Computed values

unsupported 7-cation-layer HfO2 (011) slab cleaved from the centrosymmetric orthorhombic Pbcn phase, indices in the a, b, c = 4.9, 5.7, 5.2 Å setting, adsorbate-free; one-shot HSE06 on r²SCAN+rVV10 orbitals and geometries (remark: not checked against measurements; the k-mesh can miss a band edge); ionisation potential averaged over the two faces 8.23 eV; E_vac − E_CBM averaged over both faces 2.26 eV; theoretical Eg (counting any surface states) 6.0 eV
polar o-phase (Pca21) ZrO2 (111) film with 5 layers of metal ions and vacuum on both sides, polar axis c, with 1 × (O²⁻ added on the positive face and O²⁻ taken off on the negative face) per 46 Å² cell; one-shot HSE06 on r²SCAN+rVV10 orbitals and geometries (remark: this method missed its lab check; the k-mesh can miss a band edge); bulk-referenced ionization potential of the positively polarized surface 7.06 eV; ionisation energy I from bulk Ev at the surface with negative bound charge 6.87 eV
unsupported 6-cation-layer Hf0.5Zr0.5O2 (100) slab cleaved from the centrosymmetric orthorhombic Pbcn phase, indexed on a 4.9 × 5.7 × 5.2 Å cell, Hf and Zr in alternate planes, in-plane lattice relaxed, with areas as cut, bare; one-shot HSE06 on r²SCAN+rVV10 orbitals and geometries (remark: not checked against measurements; the k-mesh can miss a band edge); ionisation potential averaged over the two faces 8.53 eV; E_vac − E_CBM averaged over both faces 2.65 eV; theoretical Eg (counting any surface states) 5.9 eV